{"compound": "H_i near the interface of nitrided SiO₂ with polar-face 4H-SiC", "system": "in amorphous SiO₂, 3.5 Å from interface 1 (nitrided SiO₂ on Si-face 4H-SiC(0001)), bonded to 1 O for q = +1 and 1 Si for q = -1", "method": "TASK", "remark": "one site in one model; a metastable level in HSE06; its depth differs with its charge; the same calculation in HSE06 missed its lab check", "transition level above valence band of 4H-SiC (+1/0) [eV]": 2.38}